Calculated properties

We ran MACE-MPA-0 (machine-learned potential) on In2AlMg (space group I-4m2) (biaxial ε∥ = -3%, (001) plane) and found that its total energy per atom referenced to zero strain is 6.775 meV/atom and its direction-averaged in-plane stress σip (positive for tension) is -1.668 GPa.
When BiAuS2 (space group R-3m) (biaxial ε∥ = -0.75%, (0001) plane) is calculated with r²SCAN, the total energy per atom referenced to zero strain is 0.514 meV/atom and the direction-averaged in-plane stress σip (positive for tension) is -0.385 GPa.
We ran PBEsol+D3(BJ) on ordered Na0.5Li0.5InTe2 (space group I-4) (shear strain of +3% between the [001] and [100] directions) and found that its total energy per atom referenced to zero strain is 0.659 meV/atom and its shearing stress (τ) is 0.214 GPa.
We ran rVV10 on BN (space group Fmm2) (+6.75% shear strain between [001] and [100]) and found that its total energy per atom referenced to zero strain is 43.88 meV/atom and its shearing stress (τ) is 22.73 GPa.
We ran PET-OMAD-S (machine-learned potential) on AlAg5 (space group P4/mmm) (-0.75% uniaxial deformation along [100]) and found that its total energy per atom referenced to zero strain is 0.305 meV/atom and its uniaxial tensile stress (negative in compression) is -0.789 GPa.
When PbSn2Si5 (space group P-42m) (-1.5% uniaxial deformation along [001]) is calculated with GFN1-xTB (tight binding), the total energy per atom referenced to zero strain is 0.915 meV/atom and the uniaxial tensile stress (negative in compression) is -0.693 GPa.
When V3C2N (space group Immm) (biaxial ε∥ = +1.5%, (001) plane) is calculated with MACE-MPA-0 (machine-learned potential), the total energy per atom referenced to zero strain is 7.186 meV/atom and the direction-averaged in-plane stress σip (positive for tension) is 8.388 GPa.
We ran r²SCAN on Na2ThAs2 (space group P-3m1) (+1.2% biaxial strain in the (11-20) plane) and found that its total energy per atom referenced to zero strain is 2.163 meV/atom and its direction-averaged in-plane stress σip (positive for tension) is 1.062 GPa.